Ga1 Li2 Te4 Y1 (I-4) | SCAN+rVV10 (remark: doubtful) | hole mass (harmonic mean over directions): 3.235 m_e
ordered Mg0.75Cd0.25O (Imm2) | PBEsol | hole mass (harmonic mean over directions): 1.987 m_e | shear modulus (Hill average): 45.48 GPa | Young's modulus (Hill average): 121.7 GPa | Poisson's ratio (Hill average): 0.337 | longitudinal speed of sound in a polycrystal: 6.617 km/s